Calculated properties

1. gaseous [AlMe2Cl]2, name: chlorodimethylaluminium dimer: ωB97X-D3(BJ) zero-point energy E_ZP 4.024 eV
2. amorphous HfO2 with 6.7 OH per nm², tetrakis(dimethylamido)hafnium adsorbed on a full inhibitor layer of methanethiol (bound by MeSH + OH* → CH3S* + H2O; 3.3 per nm²), less one molecule per cell,, 1.19 nm² cell, gas at 10 Pa: transition-state theory on rev-vdW-DF2//r2SCAN+rVV10 (remark: not checked against measurements; one patch of a glass that a learned potential made; with estimated vibrations) log10(equilibrium coverage) of the molecularly adsorbed species at 250 °C, as a fraction of sites and with reactions neglected -5.5
3. Si dangling bond (backed by three O) with added H near the interface of nitrided SiO2 on Si0.75Ge0.25(110) strained to Si, 6.1 Å deep in a-SiO2, measured from interface 1: HISS (remark: one site in one model; shallow levels aren't counted; a lower structure may be missing) charge state stable throughout the band gap of Si0.75Ge0.25 0.00 e
4. LiPt7 in Fm-3m: TASK (remark: not checked against measurements) G/A (ballistic) across (001) 1.39 ×10¹⁵ S/m², G/A (ballistic) across (110) 1.39 ×10¹⁵ S/m², G/A (ballistic) across (111) 1.31 ×10¹⁵ S/m², orientation-averaged ballistic conductance per unit area 1.39 ×10¹⁵ S/m²
5. unsupported 7-cation-layer (010) slab cleaved from ferroelectric o-Hf0.5Zr0.5O2 (Pca21), spontaneous polarization along c, Hf/Zr/Hf/Zr plane sequence, bare slab: r2SCAN+rVV10 (remark: not checked against measurements) relative polar displacement (film center/bulk, along P_bulk) 102 %, abs. IP polar displacement, cations vs. anions, film center 0.295 Å, out-of-plane polar displacement of cations relative to anions at the film centre (magnitude) 0.002 Å
6. interstitially incorporated Sn in amorphous InGaZnO4, net charge +4, Fermi energy at midgap, cell average over ground-state sites: HSE06 on r2SCAN geometries (remark: not checked against measurements; a learned potential made the glass) solution energy relative to an isolated Sn atom -7.29 eV
7. amorphous SiO2 with 4.1 OH per nm², reaction O-H* + Ru(cymene)(chd) → O-Ru(cymene)(chd·H)* (Ru(cymene)(chd) = (1,3-cyclohexadiene)(p-cymene)ruthenium) at a full inhibitor layer of bis(dimethylamino)dimethylsilane (bound by SiMe2(NMe2)2 + H* → SiC4H12N* + C2H7N; 2.1 per nm²), 1.45 nm² cell, gas at 10 Pa: transition-state theory on optB88-vdW//r2SCAN+rVV10 (remark: not checked against measurements; an unconfirmed saddle; one patch of a glass that a learned potential made; the slab has a lower form; with estimated vibrations) activation energy for reaction out of the adsorbed state from the Arrhenius equation at 250 °C 1.77 eV, log10 k_fwd (k_fwd in s⁻¹, adsorbed reactant) at 250 °C -5.1, log10 of the reverse rate constant in s⁻¹ at 250 °C 11.1, log10 of the forward rate per site in s⁻¹ at 250 °C, ignoring the reverse reaction -9.7
8. ruthenium in P63/mmc, Ni at an Ru lattice site, (0001)⟨11-20⟩ edge dislocation,, Burgers vector b = 1/3⟨11-20⟩, dislocation line ∥ ⟨1-100⟩, glide plane (0001), defect spacing along the line 9.3 Å: RPBE on PBEsol geometries (remark: the same calculation in r2SCAN missed its lab check in other metals) E_b to the dislocation, positive if attractive 0.78 eV
9. bare Mo(110), surface Mo atom (bonded to H and 10 Mo, and to C and Co of the adsorbate; 0.1 Å above the adsorbate-free surface's top heavy atom) beside intact adsorbed CoCp2, coverage 0.89 per nm²: r2SCAN+rVV10 (remark: partly dissociated, with a bond stretched by over 18%) Mo-H bond distance 2.13 Å, shortest Mo–Mo bond length 2.71 Å, max. Mo-Mo bond distance 3.17 Å, substrate–adsorbate bond distance d(Mo–C) 2.26 Å, substrate–adsorbate bond distance d(Mo–Co) 2.87 Å
10. tetragonal HfO2 in P42/nmc with La at 3.12% and Gd at 3.12% of the cation sites and O vacancies at 1.56% of the O sites for charge neutrality, unstressed, disorder represented by a single Hf30LaGdO63 quasirandom cell: r2SCAN+rVV10 (remark: the tetragonal cell is distorted, and is tetragonal only on average) La effective coordination number 7.9, average bond length of La 2.484 Å, Hf effective coordination number 6.6, average bond length of Hf 2.132 Å, Gd effective coordination number 7.9, average bond length of Gd 2.339 Å
11. Ca2MgPd2 in Immm, r2SCAN structure, axes a < b < c: HSE06 + Boltzmann transport with a constant mean free path (remark: the same calculation in r2SCAN missed its lab check; the mean Hall coefficient's sign depends on the scattering that is assumed) ordinary low-field Hall coefficient R_H for B ∥ a at 295 K (negative for electrons) 0.714 ×10⁻¹⁰ m³/C, low-field ordinary Hall constant at 295 K for a field applied along the b direction (positive if hole-like) 0.261 ×10⁻¹⁰ m³/C, ordinary part of the weak-field Hall coefficient at 295 K for H//c (R_H < 0 if electron-like) 0.140 ×10⁻¹⁰ m³/C, directionally averaged low-field Hall coefficient R_0 at T = 295 K 0.371 ×10⁻¹⁰ m³/C
12. cubic yttrium oxide in Ia-3, diffusion of interstitial F, path: the lowest for long-range travel, charge -1: DFT-PBEsol (remark: not checked against measurements) diffusion barrier 1.81 eV
13. vapor-phase conversion of Ir(CH2CHCH2)(CO)3 into IrH(CH2CHCH2)(OH)(CO)3 via H2O oxidative addition: PBE0-D3(BJ)//ωB97X-D3(BJ) (remark: the same calculation in ωB97M-V missed its lab check on activation energies) activation enthalpy ΔH‡ at 298 K for the singlet pathway from isolated reactants 188.7 kJ/mol
14. Nb(CH3O)3(a) → Nb(CH3O)2(a) + CH3O(a) at the Si-terminated NbSi2(10-12) surface: harmonic transition-state theory on rev-vdW-DF2 (remark: this method missed its lab check on barriers; the surface itself rearranges) decadic logarithm of the forward rate coefficient in s⁻¹ at 200 °C 10.2, decadic logarithm of the forward rate coefficient in s⁻¹ at 300 °C 10.7, decadic logarithm of the forward rate coefficient in s⁻¹ at 400 °C 11.0, log10 k_b (s⁻¹ per site, unit coverages) at 300 °C 6.3
15. HfRuSi in Ima2, r2SCAN structure, axes c < a < b: DFT-PBEsol resistivity–mean free path product for transport along a, constant-λ approximation 13.5 ×10⁻¹⁶ Ω m², product of bulk resistivity and electron mean free path for current along b, with constant mean free path 71.0 ×10⁻¹⁶ Ω m², product of bulk resistivity and electron mean free path for current along c, with constant mean free path 61.5 ×10⁻¹⁶ Ω m², product of bulk resistivity and electron mean free path ρ_0λ (constant λ, conductivity averaged over directions) 28.7 ×10⁻¹⁶ Ω m²
16. reaction SiH3Br(g) → SiH3(g) + Br(g): B2GP-PLYP-D3(BJ)//ωB97X-D3(BJ) (remark: not checked against measurements) BDE at 0 K 3.87 eV